DFT results

crystal  symmetry  system  theory  remark  result
O-vacancy defect with NH added, near the a-Al2O3/a-In3GaZn2O8 heterointerface  -  0.4 Å into the amorphous In3GaZn2O8 from interface 1  hybrid DFT (HSE06)  one site in one model; a lower structure may be missing; the passivant doesn't stay bonded at the defect; includes a wider rearrangement of the stack; an unsure charge correction; not checked against measurements  binding energy (positive if bound) relative to a free NH radical (Fermi level at the VBM of amorphous In3GaZn2O8) 7.41 eV; binding energy (positive if bound) relative to a free NH radical (Fermi level at mid-gap of amorphous In3GaZn2O8) 2.89 eV
polar Pca2₁ phase of HfO2 with 9.38 cat.% Al and 9.38 cat.% V  -  stress-free, one quasi-random Hf26Al3V3O64 cell, single domain, axis 1 the long one and 3 along the polarization as counted from fluorite  DFT (LDA)  not checked against measurements  piezoelectric constant e31 -1.80 C/m²; piezoelectric constant e32 -2.19 C/m²; piezoelectric constant e15 -0.37 C/m²; piezoelectric constant e24 0.71 C/m²
Mg3CdTe4  P-43m  arsenic dopant on a magnesium site (AsMg), an ordered alloy  DD-RSH-CAM  -  zero phonon line (hole capture at charge 0) 1.92 eV; relaxation energy (hole capture at charge 0) 0.91 eV; mean phonon energy (hole capture at charge 0) 16 meV; lower bound on the Huang Rhys factor (hole capture at charge 0) 55.4; classical barrier to nonradiative capture (hole capture at charge 0) 0.28 eV; emission peak if radiative (hole capture at charge 0) 1.01 eV
β-Si3N4(0001) surface with 6.0 NH2/nm² and 6.0 NH/nm²  -  reaction N-WCl4* + NH3 + NH3 → N-WCl3(NH2)* + NH3·HCl (co-reactant's ligand exchange; following N-H* + WCl5 → N-WCl4* + HCl; the grafted W is bonded to one N of the surface; one surface proton has also moved), 1.50 nm² cell  ωB97M-V//r2SCAN+rVV10  r2SCAN+rVV10 missed its lab check on barriers  activation barrier (from the adsorbed state) 1.21 eV; transition-state energy (relative to the separated reactants) -0.16 eV; reverse barrier (from an intermediate) 0.59 eV
adsorbate-free Co(0001) surface  -  ordered monolayer of the phosphonic acid C12H24F3O3P (R-PO(OH)2 → RPO3H* + ½ H2, R = 12,12,12-trifluorododecyl), 3.81 molecules per nm², 1 per cell  rev-vdW-DF2  this kind of calculation missed its lab check; such tilts were far too large  tilt of the tails from the surface normal 51 degrees
the reaction CH3CH2I* → CH3CHI* + H* on Mo(110) precovered with 10.7 CO per nm²  -  1.12 nm² cell  r2SCAN+rVV10//rev-vdW-DF2  the same calculation in rev-vdW-DF2 missed its lab check on clean surfaces' barriers; the clean surface's value is doubtful  energy of the transition state less that on the clean surface, both relative to the gas 2.15 eV
Au substituting for Ti in amorphous Ti38B25N37  -  mean over sites  DFT (r2SCAN)  not checked against measurements; a learned potential made the glass; some hops differ from the host atom's; sites were chosen for an easy hop of the host's atom  binding energy to a neighbouring Ti vacancy (positive if they attract) -0.06 eV
amorphous oxide with a metal composition of In:Ga:Zn = 2:1:3  -  Zn atom (bonded to 4 O at 2.03 to 2.14 Å), defect-free, quenched sample 4  HSE06 on r2SCAN geometries  such values missed their lab check; a learned potential made the glass  quadrupole coupling C_Q of ⁶⁷Zn 22.7 MHz
θ-Al2O3  C2/m  F on O's site next to a vacancy of O, charge 0, spin 1/2, on the O site with 3 Al at a mean 1.83 Å and the O site with 3 Al at a mean 1.79 Å, about C1 symmetry, nucleus: Al with 5 O at 1.88 to 2.04 Å, 2.84 Å from the atom with the most spin  r2SCAN on HSE06 geometries  -  quadrupole coupling eQVzz/h of ²⁷Al -5.28 MHz; net spin on the atom (in its Voronoi cell) 0.249 electrons
α-quartz GeO2  -  phosphorus–vacancy complex (PGe–VGe), charge -1  DFT (r2SCAN)  -  Bader charge of Ge (one atom 3.2 Å from the defect's centre) 2.48 e; Bader charge of O (one atom 3.4 Å from the defect's centre) -1.42 e; Bader charge of Ge (one atom 3.5 Å from the defect's centre) 2.48 e; Bader charge of O (one atom 3.6 Å from the defect's centre) -1.30 e; Bader charge of O (one atom 3.8 Å from the defect's centre) -1.43 e; Bader charge of O (one atom 3.9 Å from the defect's centre) -1.27 e
adsorbed CCHCHCHC on the mixed Ru/Si-terminated (110) surface of CsCl-type RuSi with a precoverage of 14.4 Si atoms per nm²  -  0.97 nm² cell  RPBE//rev-vdW-DF2  the same calculation in rev-vdW-DF2 missed its lab check on clean surfaces; the surface itself rearranges  formation energy (against CH4(g) and H2(g)) 6.98 eV; change in adsorption energy from the clean surface (positive if weaker) -1.27 eV
adsorbate-free Ta(110) surface  -  ordered monolayer of the alcohol C12H26O (R-OH → RO* + ½ H2, R = dodecyl), 4.35 molecules per nm², 1 per cell  optB88-vdW on rev-vdW-DF2 geometries  this kind of calculation missed its lab check; such changes were mostly too negative; noisy by about 0.05 eV  change in work function on coating -2.28 eV